PtNi2Co3 (P4/mmm), on the lattice of PtNi2Al3
functional: r²SCAN
average nearest-neighbor distance ⟨d$_{NN}$⟩: 2.510 angstrom
average distance from the Co site to its first coordination shell: 2.678 angstrom

TiIrZnAl (F$\bar{4}$3m), uniaxial [111] strain of -1%
functional: PBEsol
V/N: 14.1 A^3/atom

VPt (P4/mmm), +4.5% equibiaxial strain in (100)
functional: HSE12s
density of electronic states g(E) within roughly 0.2 eV on either side of the Fermi level: 0.503 states/eV per atom
Fermi velocity averaged over the Fermi surface: 6.292 10⁵ m/s
ΔE vs. the undeformed cell: 103.9 meV per atom
average of the two in-plane principal stresses (tension taken as positive): 24.36 GPa

WAlO$_4$ (C2/m), -0.5% equibiaxial strain in (010)
functional: r²SCAN
remark: without LO-TO splitting
maximum zone-center phonon frequency (no LO-TO splitting): 907 cm⁻¹

ordered Ga$_{0.2}$In$_{0.8}$As (Imm2)
functional: PET-OMat-S (machine-learned potential)
V/N: 28.4 A^3/atom

Na2La4Ta2S11O (P1)
functional: MACE-MPA-0+D3(BJ) (machine-learned potential)
ΔE$_f$: -1.89 eV/atom

AgRb$_2$VO$_4$ (I$\bar{4}$2m), at 2.5 GPa
functional: PBEsol
lowest zone-center optical phonon frequency (negative if imaginary): -96.46 cm⁻¹
average ε$_∞$: 3.513
static refractive index n(0) averaged over directions: 1.874
n$_e$ − n$_o$: 0.174

r-BN (R3m), uniaxial [11$\bar{2}$0] strain of -1%
functional: GFN1-xTB (tight binding)
ΔE vs. the undeformed cell: 2.267 meV per atom
uniaxial normal stress (compression negative): -7.865 GPa

SbSBr (C2/m), at 2 GPa
functional: r²SCAN+D3(BJ)
remark: without LO-TO splitting
maximum zone-center phonon frequency (no LO-TO splitting): 326 cm⁻¹

CdHgZn$_4$S$_4$Se$_2$ (Cm)
functional: Stillinger-Weber (force field)
Voigt–Reuss–Hill shear modulus: 29.45 GPa
Hill Young's modulus E$_H$: 77.74 GPa
maximum phonon frequency at Γ (simulation cell): 448.3 cm⁻¹
mixing enthalpy with respect to Imm2 HgZn$_2$S$_2$Se and Imm2 CdZn$_2$S$_2$Se: 0.024 meV per atom
Poisson's ratio (Voigt–Reuss–Hill average): 0.320
longitudinal wave speed c$_L$ in a polycrystal: 4.580 km/s

CsRbHOBr (Cm)
functional: PBEsol
lowest zone-center optical phonon frequency (negative if imaginary): 31.43 cm⁻¹
average ε$_∞$: 2.661
static refractive index n(0) averaged over directions: 1.631

Ta$_5$Co (P4/mmm)
functional: r²SCAN+rVV10
V/N: 16.5 A^3/atom